Formula; Symmetry; Theory; Average volume per atom [Å^3/atom]
RbNaPH; P3m1, trigonal; DFT (PBEsol); 24.0